First-principles data

At the r2SCAN level, Rb2Pu3RuO12 (space group P2) shows a cell volume per atom of 17.5 Å³/atom.

At the r2SCAN level, intermetallic Zr3NiRh2Ga3 (space group No. 189) shows an unscreened plasma frequency of 3.26 eV, an rms electron group velocity at E_F of 3.72 ×10⁵ m/s, a ρ_0 × λ of 18.8 ×10⁻¹⁶ Ω m², a minimum plasma frequency of 1.72 eV, a Drude plasma energy (maximum over directions) of 5.10 eV and an electrical resistivity times electron mean free path (ρ·λ) for transport along the best axis of 8.13 ×10⁻¹⁶ Ω m².